Computed values

| Compound | Space group | System | Theory | Remark | ΔEf [eV] |
|---|---|---|---|---|---|
| N6Ta5 | P63/mcm | neutral Ta-site vacancy, most stable Ta vacancy, Ta chemical potential set to that of the pure element | RPBE on rescaled r²SCAN geometries | not checked against measurements; the real crystal is probably full of vacancies, unlike this ideal one | -0.2 |